crystal & symmetry & case & functional & remark & smallest-magnitude principal value of the ⁹¹Zr hyperfine tensor [MHz] & intermediate-magnitude principal value of the ⁹¹Zr hyperfine tensor [MHz] & largest-magnitude principal value of the ⁹¹Zr hyperfine tensor [MHz] \\
\hline
monoclinic ZrO2 & P21/c & N on O's site next to interstitial H, charge -1, spin 1/2, on the O site with 3 Zr at a mean 2.09 Å, about C1 symmetry, nucleus: Zr with 7 O at 2.09 to 2.27 Å, 3.3 Å from the atom with the most spin & HSE06 & hardly checked against measurements for such a metal; this charge is never the stable one; much of the isotropic part may be the PAW potential's error; the isotropic part is numerically unsure by about 3 MHz; the orbital term is left out, and may be large; the isotropic part lacks core polarization & 18.7 & 36.8 & 40.3 \\
HZO & Pc & $\mathrm{Sb_{Hf}}$, polar orthorhombic phase, Hf and Zr in alternate (001) planes, charge -2, spin 1/2, about C1 symmetry, nucleus: Zr with 7 O at 2.13 to 2.35 Å, with the most spin & HSE06 & hardly checked against measurements for such a metal; this charge is never the stable one; a lower, rearranged state exists; much of the isotropic part may be the PAW potential's error; the isotropic part is numerically unsure by about 3 MHz; the orbital term is left out, and may be large; the isotropic part lacks core polarization & 27.8 & 47.6 & 59.8 \\